formula & symmetry & system & functional & remark & result \\
\hline
monoclinic AsNbO$_{4}$ & #4 & - & HSE06 & - & calculated largest spacing between adjacent energy levels near the Fermi level 4.142 eV; calculated occupied-unoccupied gap 4.142 eV \\
rhombohedral GaHf$_{2}$N & #160 & - & r²SCAN+D3(BJ)-ATM & - & DOS within ~0.2 eV of E$_{F}$ 0.326 states/eV per atom; average electron speed at the Fermi level 5.602 10⁵ m/s \\
GaAl5 & P-6m2 & (11-20) surface, 8.5 Å film & HSE06 & doubtful: it includes the strain energy of another functional's geometry & E$_{surf}$ 0.84 J/m2 \\
BaCuAs & P213 & La substituting for Ba, 1 in 16 & HSE06 & - & ΔE$_{sub}$ 0.37 eV \\
Y2NiSi3 & P6/mmm & neutral Y vacancy (next to 12 Si), 24-atom cell & HSE06 & - & DOS within ~0.4 eV of E$_{F}$ 0.275 states/eV per atom \\
trigonal RuAgKF$_{6}$ & #149 & neutral helium at an interstitial site (He$_\text{i}$), supercell size: 27 atoms & r²SCAN+rVV10 & doubtful: the cells may differ in a second way, such as a distortion that only some of them made, so their differences needn't come from the stated change & calculated largest spacing between adjacent energy levels near the Fermi level 1.479 eV; calculated occupied-unoccupied gap 0.591 eV \\
Sr6S5Se & C2/m & (010) surface, 12.7 Å film & r²SCAN+rVV10 & - & E$_{vac}$ − E$_{CBM}$ 1.71 eV \\
tetragonal Ca$_{4}$Rb$_{2}$KCsAs$_{4}$ & #107 & - & AM05 & doubtful & orientationally averaged effective hole mass (harmonic average) 1.279 mₑ \\
tetragonal Ga$_{4}$CuPt$_{3}$Ca$_{2}$ & #115 & lanthanum incorporated on the calcium sublattice (La$_\text{Ca}$), substitution level 1/8 & r2SCAN & - & DOS within ~0.4 eV of E$_{F}$ 0.464 states/eV per atom \\
CaYPt2 & P4/mmm & (110) surface, 4.9 Å film & r2SCAN & - & average nearest-neighbor distance ⟨d$_{NN}$⟩ 2.801 angstrom; distance between the top and bottom atomic planes of the slab 2.609 angstrom; minimum interatomic distance 2.759 angstrom \\
tetragonal Hf$_{3}$Ti$_{4}$C$_{3}$N$_{4}$ & #107 & - & r2SCAN & - & DOS within ~0.4 eV of E$_{F}$ 0.312 states/eV per atom \\
monoclinic AuAgBaS$_{2}$ & #12 & copper incorporated on the gold sublattice (Cu$_\text{Au}$), substitution level 1/6 & r²SCAN+rVV10+SOC & doubtful: it includes the strain energy of another functional's geometry & ΔE$_{sub}$ -0.19 eV \\
cubic Fe$_{4}$MoHf & #216 & neutral molybdenum-on-hafnium antisite defect (Mo$_\text{Hf}$), supercell size: 24 atoms & HSE06 & - & DOS within ~0.4 eV of E$_{F}$ 0.413 states/eV per atom; spin polarization ratio near the Fermi energy 39.98 %; total spin magnetic moment of the cell 42.09 μ_B; largest atomic spin magnetic moment 2.869 μ_B \\
trigonal Pt$_{4}$SSe$_{5}$Te$_{2}$ & #156 & phosphorus incorporated on the selenium sublattice (P$_\text{Se}$) (site 1 of 5), substitution level 1/15 & HSE06 & doubtful: it includes the strain energy of another functional's geometry & ΔE$_{sub}$ 0.29 eV \\
trigonal ZrHf$_{2}$S$_{3}$Se$_{3}$ & #157 & 2D form, N = 3 layers & mTASK & doubtful & E$_{vac}$ − E$_{CBM}$ 4.71 eV \\
orthorhombic VCuMgO$_{4}$ & #63 & titanium incorporated on the vanadium sublattice (Ti$_\text{V}$), substitution level 1/6 & r2SCAN & - & total spin magnetic moment of the cell 0.997 μ_B; largest atomic spin magnetic moment 0.226 μ_B \\
triclinic Cu$_{2}$GeTe$_{3}$ & #1 & neutral tellurium-on-germanium antisite defect (Te$_\text{Ge}$) (site 1 of 4), supercell size: 24 atoms, reference: pure elements & r2SCAN & - & defect formation enthalpy ΔH$_{f}$ 1.13 eV \\
trigonal CuPd$_{2}$Sc$_{3}$ & #164 & (10$\bar{1}$0) surface, 4.0 Å slab & r²SCAN+SOC & - & WF 3.13 eV \\
hexagonal AuTa$_{4}$SiC$_{2}$ & #187 & copper incorporated on the gold sublattice (Cu$_\text{Au}$), substitution level 1/4 & HISS & - & DOS within ~0.4 eV of E$_{F}$ 0.317 states/eV per atom \\
M'-TaYO$_{4}$ & #13 & sodium incorporated on the yttrium sublattice (Na$_\text{Y}$), substitution level 1/4 & r²SCAN+rVV10 & - & ΔE$_{sub}$ 10.33 eV \\
trigonal Cd$_{2}$OsC$_{6}$N$_{6}$ & #162 & neutral vacant cadmium site (Va$_\text{Cd}$), supercell size: 30 atoms, reference: pure elements & PBEsol & - & defect formation enthalpy ΔH$_{f}$ 5.21 eV \\
NaAlSi & P4/nmm & Zn substituting for Si, 1 in 8 & BLYP & doubtful: it includes the strain energy of another functional's geometry & ΔE$_{sub}$ 0.57 eV \\
trigonal Cu$_{4}$NiCo & #156 & - & r2SCAN & doubtful: it includes the strain energy of another functional's geometry & formation enthalpy 0.03 eV/atom \\
cubic WScRa$_{2}$O$_{6}$ & #225 & niobium incorporated on the tungsten sublattice (Nb$_\text{W}$), substitution level 1/4 & PET-MAD-S 1.6 (machine-learned potential) & - & ΔE$_{sub}$ -2.78 eV \\